DFT results

Pm-3m ScAl3(100) on F-43m AlSb(110), fit 2; r2SCAN+rVV10; shortest distance across 2.62 Å; interface dipole -0.672 eV
defect chalcopyrite ZnIn2Te4(100) contacted by tetragonal MoB(001); r2SCAN+rVV10 with HSE06 band edges (remark: this method failed a lab check: a barrier's change between two metals on one substrate); electron barrier 0.718 eV; hole barrier 0.728 eV
cubic PbTiO3(100) covered by cubic YB6(110); r2SCAN+rVV10; shortest distance across 1.43 Å; interface dipole 1.78 eV
oP10-CrB4(101) covered by face-centered cubic Al(100); r2SCAN+rVV10; work of separation 2.58 J/m²; shortest distance across 2.24 Å; contact potential -1.05 eV